Calculations on the Al_Ni defect (site 1 of 2) in Zr2Ni2P3 (space group P-1) (1 in 8) with PBEsol+DMFT yield a long-time d-shell moment in the paramagnet (maximum over sites) of 0.049 μB and a largest instantaneous d-shell magnetic moment of 0.996 μB.